Relaxed structures from a DFT study of the ligand transfer F* + CH3COCl → Cl* + CH3COF, which hands Cl to a top Zn atom (originally bonded to 4 F and 1 O) on fluorinated wurtzite ZnO(10-10), with 11.9 F per nm²

They can include metastable forms and reference structures, such as a clean host or a free molecule. Learned potentials proposed many of the starting structures, and made any amorphous part.

A slab (C2ClF32H3O49Zn64), relaxed in r2SCAN+rVV10 with the first 72 atoms held:
151
Lattice="12.232 0 0 -5.4269 10.9622 0 0 0 30" pbc="T T F"
F 7.604 2.604 6
F 3.189 5.344 6
F -1.225 8.085 6
F 6.592 10.825 6
F 5.708 0.108 6.566
F 1.293 2.848 6.566
F 9.11 5.589 6.566
F 4.696 8.329 6.566
Zn 0.763 1.065 7.164
Zn 8.58 3.806 7.164
Zn 4.166 6.546 7.164
Zn -0.249 9.287 7.164
Zn 6.806 1.475 7.353
Zn 2.391 4.216 7.353
Zn -2.023 6.957 7.353
Zn 5.794 9.697 7.353
O 2.419 0.333 7.753
O 10.237 3.073 7.753
O 5.822 5.814 7.753
O 1.407 8.554 7.753
F 8.484 0.379 7.923
F 4.069 3.119 7.923
F -0.345 5.86 7.923
F 7.472 8.6 7.923
O 11.643 0.29 8.563
Zn 10.093 1.431 8.645
O 7.228 3.031 8.563
Zn 5.678 4.171 8.645
O 2.813 5.771 8.563
Zn 1.264 6.912 8.645
O -1.601 8.512 8.563
Zn -3.151 9.652 8.645
Zn 3.641 1.34 8.679
Zn -0.774 4.081 8.679
Zn 7.043 6.822 8.679
Zn 2.629 9.562 8.679
F 5.519 0.695 8.988
F 1.105 3.436 8.988
F 8.922 6.176 8.988
F 4.507 8.917 8.988
Zn 12.2 0.006 10.413
Zn 7.785 2.747 10.413
Zn 3.371 5.487 10.413
Zn -1.044 8.228 10.413
O 9.46 1.704 10.505
O 5.045 4.444 10.505
O 0.63 7.185 10.505
O -3.784 9.925 10.505
O 3.331 1.725 10.573
O -1.083 4.466 10.573
O 6.734 7.206 10.573
O 2.319 9.947 10.573
Zn 6.114 0.017 10.766
Zn 1.699 2.757 10.766
Zn -2.716 5.498 10.766
Zn 5.102 8.238 10.766
Zn 9.171 0.023 11.44
Zn 10.832 2.724 11.447
Zn 4.756 2.763 11.44
Zn 0.342 5.504 11.44
Zn 6.417 5.465 11.447
Zn -4.073 8.244 11.44
Zn 2.002 8.205 11.447
Zn -2.412 10.946 11.447
O 0.27 1.677 11.48
O 6.446 1.766 11.519
O 8.087 4.417 11.48
O 2.031 4.507 11.519
O -2.384 7.247 11.519
O 3.673 7.158 11.48
O -0.742 9.898 11.48
O 5.433 9.988 11.519
O 2.492 0.295 13.346
O 8.658 0.389 13.31
Zn 0.796 1.303 13.335
O 10.299 3.034 13.343
O 4.258 3.134 13.316
Zn 8.611 4.061 13.345
O 5.888 5.769 13.345
O -0.149 5.869 13.312
Zn 4.205 6.802 13.347
O 1.468 8.513 13.343
O 7.646 8.615 13.305
Zn -0.212 9.554 13.347
Zn 6.977 1.412 13.379
Zn 2.578 4.161 13.384
Zn -1.825 6.888 13.365
Zn 5.968 9.631 13.374
Zn -0.48 4.107 14.036
Zn 7.316 6.861 14.038
Zn 3.907 1.394 14.076
Zn 2.895 9.601 14.055
O 5.543 0.342 14.219
O 1.142 3.053 14.167
O 8.955 5.828 14.182
O 4.536 8.564 14.206
O 11.677 0.327 14.343
O 7.261 3.076 14.342
O -1.581 8.562 14.315
Zn 9.999 1.365 14.417
O 2.88 5.816 14.357
Zn 1.196 6.836 14.428
Zn -3.255 9.595 14.414
Zn 5.578 4.112 14.45
F -1.093 4.791 15.807
F 6.727 7.516 15.835
F 2.294 10.237 15.849
F 3.321 2.077 15.863
Zn 1.42 2.674 16.07
Zn 9.268 5.446 16.059
Zn 4.834 8.166 16.089
Zn 0.408 10.937 16.117
Zn 0.075 0.048 16.199
Zn 7.896 2.773 16.192
Zn -0.967 8.301 16.161
O 9.447 1.626 16.271
O 5.064 4.402 16.315
Zn 3.472 5.502 16.264
O 0.589 7.18 16.257
O -3.799 9.868 16.27
F 1.67 4.563 16.545
F 6.28 1.736 16.87
F -2.555 7.213 16.874
F 5.281 9.93 16.894
O 0.231 1.7 17.072
O 8.137 4.418 17.06
O 3.615 7.202 17.065
O -0.774 9.916 17.084
Zn 0.156 5.592 17.42
Zn 9.036 0.073 17.471
Zn 8.003 8.299 17.457
Zn 10.796 2.431 17.646
Zn 4.613 2.866 17.577
Zn 6.472 5.133 17.624
Zn 1.934 7.945 17.584
Zn -2.442 10.63 17.667
F 3.585 1.402 18.3
F -0.895 4.211 18.253
F 6.913 6.926 18.27
F 2.518 9.674 18.287
O 3.21 4.345 18.551
F 9.874 1.185 18.821
F 1.078 6.635 18.787
F -3.425 9.414 18.823
F 5.787 3.793 18.855
H 4.006 6.632 19.372
C 3.235 4.696 19.707
C 3.711 6.003 20.211
H 2.921 6.477 20.794
Cl 2.693 3.586 20.946
H 4.556 5.825 20.88

A slab (C2ClF32H3O49Zn64), relaxed in r2SCAN+rVV10 with the first 72 atoms held:
151
Lattice="12.232 0 0 -5.4269 10.9622 0 0 0 30" pbc="T T F"
F 7.604 2.604 6
F 3.189 5.344 6
F -1.225 8.085 6
F 6.592 10.825 6
F 5.708 0.108 6.566
F 1.293 2.848 6.566
F 9.11 5.589 6.566
F 4.696 8.329 6.566
Zn 0.763 1.065 7.164
Zn 8.58 3.806 7.164
Zn 4.166 6.546 7.164
Zn -0.249 9.287 7.164
Zn 6.806 1.475 7.353
Zn 2.391 4.216 7.353
Zn -2.023 6.957 7.353
Zn 5.794 9.697 7.353
O 2.419 0.333 7.753
O 10.237 3.073 7.753
O 5.822 5.814 7.753
O 1.407 8.554 7.753
F 8.484 0.379 7.923
F 4.069 3.119 7.923
F -0.345 5.86 7.923
F 7.472 8.6 7.923
O 11.643 0.29 8.563
Zn 10.093 1.431 8.645
O 7.228 3.031 8.563
Zn 5.678 4.171 8.645
O 2.813 5.771 8.563
Zn 1.264 6.912 8.645
O -1.601 8.512 8.563
Zn -3.151 9.652 8.645
Zn 3.641 1.34 8.679
Zn -0.774 4.081 8.679
Zn 7.043 6.822 8.679
Zn 2.629 9.562 8.679
F 5.519 0.695 8.988
F 1.105 3.436 8.988
F 8.922 6.176 8.988
F 4.507 8.917 8.988
Zn 12.2 0.006 10.413
Zn 7.785 2.747 10.413
Zn 3.371 5.487 10.413
Zn -1.044 8.228 10.413
O 9.46 1.704 10.505
O 5.045 4.444 10.505
O 0.63 7.185 10.505
O -3.784 9.925 10.505
O 3.331 1.725 10.573
O -1.083 4.466 10.573
O 6.734 7.206 10.573
O 2.319 9.947 10.573
Zn 6.114 0.017 10.766
Zn 1.699 2.757 10.766
Zn -2.716 5.498 10.766
Zn 5.102 8.238 10.766
Zn 9.171 0.023 11.44
Zn 10.832 2.724 11.447
Zn 4.756 2.763 11.44
Zn 0.342 5.504 11.44
Zn 6.417 5.465 11.447
Zn -4.073 8.244 11.44
Zn 2.002 8.205 11.447
Zn -2.412 10.946 11.447
O 0.27 1.677 11.48
O 6.446 1.766 11.519
O 8.087 4.417 11.48
O 2.031 4.507 11.519
O -2.384 7.247 11.519
O 3.673 7.158 11.48
O -0.742 9.898 11.48
O 5.433 9.988 11.519
O 2.486 0.31 13.342
O 8.621 0.333 13.289
Zn 0.801 1.337 13.341
O 4.247 3.138 13.312
O -0.176 5.845 13.316
O 5.89 5.791 13.343
Zn 4.209 6.831 13.349
O 1.457 8.496 13.313
O 7.651 8.608 13.308
Zn -0.201 9.553 13.347
Zn 6.995 1.424 13.383
O 10.295 3.014 13.358
Zn 8.614 4.066 13.353
Zn 2.577 4.17 13.372
Zn -1.834 6.897 13.375
Zn 5.978 9.636 13.373
Zn 3.937 1.378 14.042
Zn -0.534 4.119 14.104
Zn 7.343 6.848 14.054
Zn 2.867 9.582 14.098
O 5.567 0.34 14.221
O 1.132 3.096 14.204
O 8.982 5.813 14.228
O 4.545 8.585 14.224
O 11.681 0.349 14.34
O 7.259 3.089 14.339
O 2.847 5.837 14.328
O -1.56 8.563 14.334
Zn 9.962 1.324 14.394
Zn 5.593 4.118 14.421
Zn 1.155 6.857 14.404
Zn -3.237 9.591 14.399
F 3.366 2.021 15.85
F 6.747 7.509 15.838
F -1.055 4.756 15.935
F 2.031 9.742 15.891
O 9.124 1.324 16.104
Zn 1.484 2.741 16.06
Zn 9.297 5.428 16.128
Zn 4.886 8.219 16.108
Zn 0.428 10.941 16.12
Zn 0.08 0.084 16.173
Zn 7.934 2.764 16.219
Zn 3.5 5.606 16.176
O 0.605 7.173 16.244
Zn -0.942 8.323 16.202
O -3.804 9.875 16.238
O 5.019 4.427 16.265
F 6.223 1.75 16.903
F 1.907 4.505 16.861
F -2.543 7.223 16.901
O 8.037 4.438 17.032
F 5.396 9.934 16.979
O 0.471 1.65 17.139
O 3.66 7.243 17.064
O -0.831 9.979 17.079
Zn 4.598 2.863 17.45
Zn 0.319 5.694 17.497
Zn 2.019 8.116 17.516
Zn 8.019 8.337 17.458
Zn 9.212 0.176 17.58
Zn 6.39 5.183 17.621
Zn -2.504 10.726 17.592
F 3.474 1.526 18.321
F 6.96 6.944 18.27
F 2.687 9.808 18.349
Zn -0.564 2.407 18.511
F -0.59 4.332 18.491
F 5.428 3.97 18.822
F 1.136 6.905 18.79
F -3.483 9.543 18.813
F 10.151 1.314 18.862
Cl 2.217 4.052 20.042
O 0.668 1.985 20.109
C 1.732 2.428 20.474
H 3.667 1.69 20.817
C 2.702 1.702 21.324
H 2.346 0.692 21.506
H 2.833 2.246 22.261

A slab (C2ClF32H3O49Zn64), relaxed in r2SCAN+rVV10 with the first 72 atoms held:
151
Lattice="12.232 0 0 -5.4269 10.9622 0 0 0 30" pbc="T T F"
F 7.604 2.604 6
F 3.189 5.344 6
F -1.225 8.085 6
F 6.592 10.825 6
F 5.708 0.108 6.566
F 1.293 2.848 6.566
F 9.11 5.589 6.566
F 4.696 8.329 6.566
Zn 0.763 1.065 7.164
Zn 8.58 3.806 7.164
Zn 4.166 6.546 7.164
Zn -0.249 9.287 7.164
Zn 6.806 1.475 7.353
Zn 2.391 4.216 7.353
Zn -2.023 6.957 7.353
Zn 5.794 9.697 7.353
O 2.419 0.333 7.753
O 10.237 3.073 7.753
O 5.822 5.814 7.753
O 1.407 8.554 7.753
F 8.484 0.379 7.923
F 4.069 3.119 7.923
F -0.345 5.86 7.923
F 7.472 8.6 7.923
O 11.643 0.29 8.563
Zn 10.093 1.431 8.645
O 7.228 3.031 8.563
Zn 5.678 4.171 8.645
O 2.813 5.771 8.563
Zn 1.264 6.912 8.645
O -1.601 8.512 8.563
Zn -3.151 9.652 8.645
Zn 3.641 1.34 8.679
Zn -0.774 4.081 8.679
Zn 7.043 6.822 8.679
Zn 2.629 9.562 8.679
F 5.519 0.695 8.988
F 1.105 3.436 8.988
F 8.922 6.176 8.988
F 4.507 8.917 8.988
Zn 12.2 0.006 10.413
Zn 7.785 2.747 10.413
Zn 3.371 5.487 10.413
Zn -1.044 8.228 10.413
O 9.46 1.704 10.505
O 5.045 4.444 10.505
O 0.63 7.185 10.505
O -3.784 9.925 10.505
O 3.331 1.725 10.573
O -1.083 4.466 10.573
O 6.734 7.206 10.573
O 2.319 9.947 10.573
Zn 6.114 0.017 10.766
Zn 1.699 2.757 10.766
Zn -2.716 5.498 10.766
Zn 5.102 8.238 10.766
Zn 9.171 0.023 11.44
Zn 10.832 2.724 11.447
Zn 4.756 2.763 11.44
Zn 0.342 5.504 11.44
Zn 6.417 5.465 11.447
Zn -4.073 8.244 11.44
Zn 2.002 8.205 11.447
Zn -2.412 10.946 11.447
O 0.27 1.677 11.48
O 6.446 1.766 11.519
O 8.087 4.417 11.48
O 2.031 4.507 11.519
O -2.384 7.247 11.519
O 3.673 7.158 11.48
O -0.742 9.898 11.48
O 5.433 9.988 11.519
O 2.485 0.312 13.339
O 8.619 0.335 13.288
Zn 0.802 1.344 13.344
O 4.246 3.14 13.309
O -0.175 5.842 13.316
O 5.889 5.791 13.343
O 1.459 8.497 13.314
O 7.652 8.608 13.308
Zn -0.2 9.553 13.346
Zn 6.993 1.427 13.384
O 10.297 3.02 13.357
Zn 8.613 4.067 13.352
Zn 2.572 4.165 13.375
Zn 4.206 6.828 13.35
Zn -1.831 6.897 13.374
Zn 5.977 9.634 13.372
Zn 3.936 1.38 14.04
Zn 7.343 6.847 14.05
Zn -0.531 4.118 14.113
Zn 2.864 9.584 14.1
O 5.566 0.34 14.22
O 1.132 3.094 14.227
O 8.983 5.815 14.226
O 4.541 8.585 14.223
O 11.678 0.349 14.334
O 7.256 3.093 14.337
O 2.85 5.83 14.334
O -1.56 8.563 14.332
Zn 9.963 1.328 14.383
Zn 5.587 4.119 14.425
Zn 1.16 6.852 14.399
Zn -3.233 9.595 14.394
F 3.362 2.026 15.838
F 6.743 7.514 15.833
F -1.052 4.757 15.944
F 2.042 9.765 15.901
O 9.134 1.345 16.095
Zn 1.491 2.739 16.091
Zn 9.3 5.43 16.123
Zn 4.877 8.219 16.107
Zn 0.416 10.946 16.12
Zn 0.074 0.087 16.165
Zn 7.926 2.774 16.216
Zn 3.498 5.598 16.187
O 0.612 7.168 16.235
Zn -0.933 8.317 16.197
O -3.8 9.887 16.233
O 5.021 4.425 16.271
F 6.229 1.751 16.901
F 1.922 4.495 16.912
F -2.543 7.227 16.896
O 8.041 4.447 17.034
F 5.393 9.935 16.984
O 0.446 1.647 17.146
O 3.652 7.243 17.063
O -0.833 9.971 17.076
Zn 8.022 8.34 17.424
Zn 9.174 0.165 17.538
Zn 4.604 2.866 17.479
Zn 0.325 5.7 17.505
Zn 2.013 8.114 17.524
Zn 6.395 5.193 17.624
Zn -2.495 10.74 17.589
F 3.469 1.531 18.296
F 6.966 6.964 18.269
F 2.701 9.796 18.361
Zn -0.611 2.408 18.498
F -0.552 4.326 18.505
F 5.445 3.987 18.824
F 1.075 6.953 18.791
F -3.512 9.556 18.805
F 10.1 1.298 18.851
O 0.542 2.074 20.156
H 11.227 0.014 20.385
H -4.926 9.998 20.418
C 0.783 1.07 20.788
C 6.752 10.817 20.887
Cl 2.28 1.002 21.681
H 6.607 10.553 21.934

A slab (C2ClF32H3O49Zn64), relaxed in r2SCAN+rVV10 with the first 72 atoms held:
151
Lattice="12.232 0 0 -5.4269 10.9622 0 0 0 30" pbc="T T F"
F 7.604 2.604 6
F 3.189 5.344 6
F -1.225 8.085 6
F 6.592 10.825 6
F 5.708 0.108 6.566
F 1.293 2.848 6.566
F 9.11 5.589 6.566
F 4.696 8.329 6.566
Zn 0.763 1.065 7.164
Zn 8.58 3.806 7.164
Zn 4.166 6.546 7.164
Zn -0.249 9.287 7.164
Zn 6.806 1.475 7.353
Zn 2.391 4.216 7.353
Zn -2.023 6.957 7.353
Zn 5.794 9.697 7.353
O 2.419 0.333 7.753
O 10.237 3.073 7.753
O 5.822 5.814 7.753
O 1.407 8.554 7.753
F 8.484 0.379 7.923
F 4.069 3.119 7.923
F -0.345 5.86 7.923
F 7.472 8.6 7.923
O 11.643 0.29 8.563
Zn 10.093 1.431 8.645
O 7.228 3.031 8.563
Zn 5.678 4.171 8.645
O 2.813 5.771 8.563
Zn 1.264 6.912 8.645
O -1.601 8.512 8.563
Zn -3.151 9.652 8.645
Zn 3.641 1.34 8.679
Zn -0.774 4.081 8.679
Zn 7.043 6.822 8.679
Zn 2.629 9.562 8.679
F 5.519 0.695 8.988
F 1.105 3.436 8.988
F 8.922 6.176 8.988
F 4.507 8.917 8.988
Zn 12.2 0.006 10.413
Zn 7.785 2.747 10.413
Zn 3.371 5.487 10.413
Zn -1.044 8.228 10.413
O 9.46 1.704 10.505
O 5.045 4.444 10.505
O 0.63 7.185 10.505
O -3.784 9.925 10.505
O 3.331 1.725 10.573
O -1.083 4.466 10.573
O 6.734 7.206 10.573
O 2.319 9.947 10.573
Zn 6.114 0.017 10.766
Zn 1.699 2.757 10.766
Zn -2.716 5.498 10.766
Zn 5.102 8.238 10.766
Zn 9.171 0.023 11.44
Zn 10.832 2.724 11.447
Zn 4.756 2.763 11.44
Zn 0.342 5.504 11.44
Zn 6.417 5.465 11.447
Zn -4.073 8.244 11.44
Zn 2.002 8.205 11.447
Zn -2.412 10.946 11.447
O 0.27 1.677 11.48
O 6.446 1.766 11.519
O 8.087 4.417 11.48
O 2.031 4.507 11.519
O -2.384 7.247 11.519
O 3.673 7.158 11.48
O -0.742 9.898 11.48
O 5.433 9.988 11.519
O 2.486 0.282 13.35
O 8.678 0.39 13.313
Zn 0.805 1.32 13.346
O 10.299 3.034 13.344
O 4.243 3.137 13.304
Zn 8.616 4.07 13.345
O 5.893 5.777 13.345
O -0.169 5.871 13.307
Zn 4.198 6.783 13.334
O 1.466 8.513 13.34
O 7.666 8.612 13.322
Zn -0.223 9.542 13.347
Zn 7.002 1.412 13.365
Zn 2.565 4.155 13.377
Zn -1.851 6.894 13.381
Zn 5.987 9.635 13.378
Zn 3.908 1.385 14.039
Zn -0.502 4.119 14.049
Zn 2.919 9.588 14.022
Zn 7.314 6.869 14.077
O 5.55 0.352 14.176
O 1.135 3.081 14.205
O 8.949 5.818 14.212
O 4.544 8.537 14.168
O 11.704 0.329 14.347
O 7.245 3.084 14.317
O 2.845 5.815 14.348
Zn 10.028 1.358 14.424
Zn 5.57 4.117 14.418
Zn 1.162 6.849 14.421
O -1.56 8.551 14.352
Zn -3.242 9.585 14.465
F 3.326 2.058 15.83
F -1.087 4.804 15.834
F 2.297 10.234 15.805
F 6.717 7.524 15.87
Zn 1.431 2.687 16.095
Zn 9.242 5.446 16.111
Zn 4.825 8.15 16.06
Zn 0.423 10.935 16.051
Zn 0.09 0.016 16.237
Zn 7.87 2.825 16.162
Zn 3.458 5.543 16.209
Zn -0.937 8.246 16.215
O 9.414 1.689 16.251
O 5.013 4.4 16.27
O 0.629 7.102 16.285
O -3.764 9.872 16.328
F 5.115 10.018 16.607
F 6.279 1.737 16.865
F 1.848 4.465 16.89
F -2.556 7.205 16.853
O 0.21 1.706 17.043
O 8.036 4.449 17.071
O 3.633 7.199 17.091
O -0.686 9.899 17.059
Zn 8.965 0.106 17.368
Zn 4.603 2.821 17.457
Zn 0.155 5.535 17.47
Zn 10.776 2.392 17.636
Zn 6.373 5.161 17.65
Zn 1.952 7.938 17.639
Zn 8.009 8.346 17.602
Zn -2.353 10.59 17.673
F 3.543 1.43 18.258
F -0.973 4.164 18.252
F 6.926 6.9 18.325
F 2.518 9.712 18.262
O 6.723 9.799 18.671
F 9.893 1.072 18.785
F 5.399 3.948 18.821
F -2.946 9.159 18.83
Cl 0.875 6.757 19.283
H 4.848 8.112 19.345
C 6.086 9.796 19.692
C 5.031 8.856 20.116
H 4.124 9.426 20.329
F 6.331 10.744 20.589
H 5.34 8.372 21.045

A slab (C2ClF32H3O49Zn64), relaxed in r2SCAN+rVV10 with the first 72 atoms held:
151
Lattice="12.232 0 0 -5.4269 10.9622 0 0 0 30" pbc="T T F"
F 7.604 2.604 6
F 3.189 5.344 6
F -1.225 8.085 6
F 6.592 10.825 6
F 5.708 0.108 6.566
F 1.293 2.848 6.566
F 9.11 5.589 6.566
F 4.696 8.329 6.566
Zn 0.763 1.065 7.164
Zn 8.58 3.806 7.164
Zn 4.166 6.546 7.164
Zn -0.249 9.287 7.164
Zn 6.806 1.475 7.353
Zn 2.391 4.216 7.353
Zn -2.023 6.957 7.353
Zn 5.794 9.697 7.353
O 2.419 0.333 7.753
O 10.237 3.073 7.753
O 5.822 5.814 7.753
O 1.407 8.554 7.753
F 8.484 0.379 7.923
F 4.069 3.119 7.923
F -0.345 5.86 7.923
F 7.472 8.6 7.923
O 11.643 0.29 8.563
Zn 10.093 1.431 8.645
O 7.228 3.031 8.563
Zn 5.678 4.171 8.645
O 2.813 5.771 8.563
Zn 1.264 6.912 8.645
O -1.601 8.512 8.563
Zn -3.151 9.652 8.645
Zn 3.641 1.34 8.679
Zn -0.774 4.081 8.679
Zn 7.043 6.822 8.679
Zn 2.629 9.562 8.679
F 5.519 0.695 8.988
F 1.105 3.436 8.988
F 8.922 6.176 8.988
F 4.507 8.917 8.988
Zn 12.2 0.006 10.413
Zn 7.785 2.747 10.413
Zn 3.371 5.487 10.413
Zn -1.044 8.228 10.413
O 9.46 1.704 10.505
O 5.045 4.444 10.505
O 0.63 7.185 10.505
O -3.784 9.925 10.505
O 3.331 1.725 10.573
O -1.083 4.466 10.573
O 6.734 7.206 10.573
O 2.319 9.947 10.573
Zn 6.114 0.017 10.766
Zn 1.699 2.757 10.766
Zn -2.716 5.498 10.766
Zn 5.102 8.238 10.766
Zn 9.171 0.023 11.44
Zn 10.832 2.724 11.447
Zn 4.756 2.763 11.44
Zn 0.342 5.504 11.44
Zn 6.417 5.465 11.447
Zn -4.073 8.244 11.44
Zn 2.002 8.205 11.447
Zn -2.412 10.946 11.447
O 0.27 1.677 11.48
O 6.446 1.766 11.519
O 8.087 4.417 11.48
O 2.031 4.507 11.519
O -2.384 7.247 11.519
O 3.673 7.158 11.48
O -0.742 9.898 11.48
O 5.433 9.988 11.519
O 2.49 0.281 13.35
O 8.675 0.384 13.315
Zn 0.816 1.328 13.34
O 10.298 3.039 13.343
O 4.243 3.135 13.305
Zn 8.617 4.079 13.348
O 5.894 5.776 13.347
O -0.168 5.873 13.309
Zn 4.197 6.784 13.336
O 1.47 8.513 13.342
O 7.665 8.611 13.322
Zn -0.22 9.538 13.345
Zn 7.002 1.406 13.364
Zn 2.566 4.153 13.375
Zn -1.852 6.894 13.382
Zn 5.981 9.63 13.377
Zn 3.914 1.381 14.037
Zn 2.921 9.585 14.039
Zn -0.501 4.121 14.053
Zn 7.308 6.872 14.086
O 5.552 0.346 14.18
O 1.137 3.083 14.21
O 8.946 5.824 14.224
O 4.545 8.532 14.172
O 11.705 0.338 14.318
O 7.245 3.082 14.308
O 2.847 5.81 14.345
Zn 10.027 1.358 14.414
Zn 5.571 4.115 14.418
Zn 1.168 6.849 14.424
O -1.559 8.551 14.354
Zn -3.241 9.583 14.462
F 3.332 2.048 15.831
F -1.086 4.806 15.838
F 2.288 10.229 15.822
F 6.716 7.537 15.881
Zn 1.442 2.686 16.099
Zn 7.87 2.81 16.146
Zn 9.241 5.461 16.126
Zn 4.829 8.16 16.079
Zn 0.415 10.927 16.058
Zn 0.091 0.022 16.192
O 9.422 1.686 16.248
Zn 3.472 5.535 16.203
Zn -0.934 8.253 16.217
O 5.025 4.391 16.275
O 0.632 7.114 16.285
O -3.773 9.874 16.325
F 5.104 10.056 16.52
F 6.281 1.727 16.864
F 1.853 4.465 16.89
F -2.549 7.219 16.874
O 0.219 1.693 17.037
O 8.065 4.416 17.072
O 3.622 7.194 17.069
O -0.71 9.907 17.071
Zn 8.993 0.106 17.379
Zn 4.609 2.815 17.458
Zn 0.166 5.549 17.465
Zn 10.784 2.421 17.593
Zn 1.969 7.944 17.65
Zn 7.991 8.353 17.604
Zn 6.401 5.127 17.661
Zn -2.376 10.613 17.669
F 3.525 1.448 18.266
F -0.944 4.166 18.255
F 7.039 6.825 18.318
F 2.572 9.707 18.284
O 6.389 9.471 18.653
F 9.956 1.085 18.778
F 5.425 3.916 18.828
F -3.064 9.262 18.867
Cl 0.863 6.779 19.284
C 6.314 10.135 19.652
F 0.393 0.146 19.857
H 4.49 9.402 20.412
C 5.344 9.98 20.755
H 5.038 10.955 21.125
H 5.846 9.443 21.564
